dissociation step acacH(ad) → acac(ad) + H(ad) on the Ru(0001) facet, Hacac: acetylacetone (enol), acac: acetylacetonate | RPBE//rev-vdW-DF2 (remark: the reactant is unbound in this method, so this means little) | barrier height from the adsorbed reactant to the transition state 0.66 eV
single interstitial Ni atom in a-Si3N4, ensemble mean over amorphous models, lowest-energy site in each | DD-PBE0 on r2SCAN geometries (remark: not checked against measurements; a learned potential made the glass; the guest binds to a flaw of the glass in some cells; charge or spin leaves the guest in some cells) | (0/-1) charge transition level above the VBM 3.17 eV
thermal ALD of Mo on Mo(110) from MoO2(acac)2, then NH3, then H2, doses: 10 Pa for 2 s then 100 Pa for 10 s then 100 Pa for 10 s, with 5 s purges, acac: acetylacetonate | a mean-field microkinetic model on r2SCAN+rVV10//rev-vdW-DF2 (worse than guessing on published processes) (remark: this model missed its lab check; the model has no sink for the precursor's carbon, so any that stays limits growth; no growth of Mo, with solid C favoured; that may be false, as this functional puts deposition too far uphill; not yet steady) | net Mo atom uptake per ALD cycle at 100 °C 0.00 atoms/nm²
a-InGaZnO (In:Ga:Zn = 4:2:3), O atom (neighbours Zn at 1.87 Å (which has 4 O), Zn at 1.99 Å (4 O), In at 2.03 Å (4 O)), quenched sample no. 3, free of defects, convolved with a 1 eV broadening function, energies calibrated on the observed peak of ZnO | LAK with a full core hole on r2SCAN geometries (remark: such values missed their lab check; a learned potential made the glass) | leading-edge position of the O K-edge XAS at σ_abs = 0.25 Mb 530.90 eV | intensity-weighted mean energy of the O K-edge absorption (528–548 eV) 538.47 eV | O K-edge XANES peak energy (peak 1 of 4) 534.1 eV | energy of the 2nd of 4 peaks in the O K-edge XANES 536.1 eV | oxygen K-edge NEXAFS peak position (3rd peak out of 4) 538.2 eV | O K-edge XANES peak energy (peak 4 of 4) 545.9 eV
bare non-crystalline InGaZnO4, C atom (in C5HF6O2; bonded to O and 2 C; one of 2 alike) of reacted hexafluoroacetylacetone (enol) (split into C5HF6O2 (on In and Zn) and H (on O)), 0.86 nm⁻² coverage | r2SCAN+rVV10 (remark: one small patch, and a learned potential made the glass; other products may be lower) | d_C-O 1.24 Å | minimum C–C bond length 1.42 Å | max. C-C bond distance 1.55 Å | z coordinate relative to the highest non-hydrogen atom of the slab without adsorbate 1.0 Å
bare Cu(111), ordered monolayer of the phosphonic acid C8H19O3P (R-PO(OH)2 → RPO3H* + ½ H2, R = octyl), 3.64 molecules per nm², 1 per cell | optB88-vdW on rev-vdW-DF2 geometries (remark: not checked against measurements) | monolayer formation energy per molecule from the uncoated substrate and the vapor (negative values favorable) -2.27 eV
the gas-phase abstraction Co(tmeda)Cl2 + H → Co(CH3N(CH3)CH2CHN(CH3)CH3)Cl2 + H2, tmeda: tetramethylethylenediamine | ωB97M-V//ωB97X-D3(BJ) (remark: this method missed its lab check on activation energies; spin-contaminated; part of the path wasn't followed, so the barrier may be higher) | activation enthalpy ΔH‡ at 298 K for the triplet pathway from isolated reactants 43.5 kJ mol⁻¹
gaseous Nb(SH)5⁻, doublet, anion of: pentakis(sulfanyl)niobium | ωB97X-D3(BJ) | shortest center-to-ligand Nb-S distance 2.393 Å | maximum Nb–S distance (central atom to ligand) 2.440 Å | smallest S–Nb–S valence angle 86 degrees | largest S–Nb–S bond angle 164 degrees
the reaction SiClI3* → SiClI2* + I* on Si-terminated tetragonal MoSi2(112) | harmonic transition-state theory on r2SCAN+rVV10//rev-vdW-DF2 (remark: the same calculation in rev-vdW-DF2 missed its lab check on barriers; an adsorbate has partly split; the saddle is mainly another motion than the bond's breaking; further bonds break past the saddle) | log10 of the forward rate constant in s⁻¹ at 200 °C 10.8 | log10 of the forward rate constant in s⁻¹ at 300 °C 11.1 | log10 of the forward rate constant in s⁻¹ at 400 °C 11.3
Ti + La system (two neutral atoms in free space), lowest-energy spin-unrestricted solution found | scalar-relativistic r2SCAN | S² expectation value at an internuclear distance of 1.3 Å 3.76 | S² expectation value at an internuclear distance of 1.4 Å 3.76 | S² expectation value at an internuclear distance of 1.5 Å 3.77 | S² expectation value at an internuclear distance of 1.6 Å 0.76 | S² expectation value at an internuclear distance of 1.8 Å 0.77 | S² expectation value at an internuclear distance of 2 Å 0.81
methylated silica glass (SiCOH) with three Si atoms for every two methyl groups (simulation cell Si27C18O45H54), reaction Si-CH3 + H2S → Si-SH + CH4 of one molecule with one Si-CH3 bond, single typical site: bond length 1.83 Å, Si under attack with 3 O and 1 C neighbors, departing C with 3 H and 1 Si neighbors and angles to the bond of 109°, 110° and 113° | transition-state theory on r2SCAN+rVV10 (remark: not checked against measurements; the glass is a bond-switching model; other bonds change too; may be several orders of magnitude too high; no tunnelling or back reaction) | log₁₀ of the elementary-step rate constant in s⁻¹ once the molecule has reached the bond, at 25 °C -31.6 | decadic logarithm of the rate in s⁻¹, normalised per bond, with the dissolved molecules in equilibrium with 1 bar of gas at 25 °C -32.4
Hf0.5Zr0.5O2:Sn (6.25 cat%) in the monoclinic P21/c phase, film constrained in plane to the (111) net of the polar phase, biaxially strained by 0%, own lowest-energy orientation, alloy modeled by one Hf15Zr15Sn2O64 SQS | r2SCAN+rVV10 (remark: the monoclinic phase is strongly distorted) | CN_eff(Sn) 5.9 | average first-shell bond length of Sn 2.072 Å | CN_eff(Hf) 6.2 | average first-shell bond length of Hf 2.116 Å | CN_eff(Zr) 6.2 | average first-shell bond length of Zr 2.125 Å
gaseous Y(NH2)2, name: diamidoyttrium | binary-encounter-Bethe (BEB) theory on Hartree-Fock orbitals with an ωB97M-V threshold (remark: not checked against measurements; Hartree-Fock's electronic state may differ from DFT's) | total electron impact ionisation cross-section at 8 eV 1.40 Å² | total electron impact ionisation cross-section at 10 eV 2.20 Å² | total electron impact ionisation cross-section at 12 eV 3.19 Å² | total electron impact ionisation cross-section at 15 eV 4.55 Å² | total electron impact ionisation cross-section at 20 eV 6.58 Å² | total electron impact ionisation cross-section at 30 eV 8.89 Å²
α-cristobalite SiO2(101) with 4.9 single silanols per nm², C atom (in C12H15HfO; bonded to H, 2 C and Hf; one of 8 alike) of the adsorbed product of the step O-Hf(MeCp)2(OMe)* + H2O → O-Hf(MeCp)2(OH)* + MeOH (earlier: Hf(MeCp)2Me(OMe) binds at O-H and loses Me as CH4), coverage 0.61 per nm² | HSE06 ΔSCF on r2SCAN+rVV10 geometries (remark: not checked against measurements; the product may have lower forms) | core-level C 1s binding-energy shift (relative to C bonded to H, 2 C and Hf in gaseous Hf(MeCp)2Me(OMe), 1.42, 1.42 and 2.50 Å from its heavy neighbours) 0.48 eV
clean (100)-oriented TiN surface, reaction [C4H9O3P]H* + MoOCl4 → [C4H9O3P]MoOCl3* + HCl at a full inhibitor layer of butylphosphonic acid (bound by BuPO3H2 → PC4H10O3* + ½ H2; 5.6 per nm²), 1.78 nm² supercell, gas pressure 10 Pa | transition-state theory on optB88-vdW//r2SCAN+rVV10 (remark: not checked against measurements; each molecule is taken to wait as the bound ion; from a constrained structure, not a true saddle; its electronic state is in doubt; the adsorbed precursor is ionized, so this holds only at about one per cell; the final products' energy is unknown; with estimated vibrations) | log10(net TOF / s⁻¹) at 250 °C, without competing reactions -51.3 | log10(net TOF / s⁻¹) at 400 °C, without competing reactions -40.1 | log10(net TOF / s⁻¹) at 550 °C, without competing reactions -33.1
Mn adatom on free-standing 1H-MoSe2 monolayer with a MoSe_6 vacancy, one Mo removed with all six nearest Se | HSE06+rVV10 on r2SCAN+rVV10 geometries (remark: not checked against measurements; the empty opening is metastable; leaving the opening costs more; a lower state that displaces an atom of the sheet isn't counted) | through-sheet diffusion barrier from the deepest site 0.59 eV